| compound | system | method | remark | log10 of the binding constant at 25 °C |
|---|---|---|---|---|
| the aqueous equilibrium [Ag(CN)(H2O)] + CN⁻ ⇌ [Ag(CN)2]⁻ + H2O | ligand, in any protonation state: cyanide | r2SCAN-D4/SMD//B3LYP-D4 with 12 explicit outer waters | the same calculation in ωB97M-V/SMD missed its lab check; the method's mean absolute error on like measurements is 1.9 log units | 10.1 |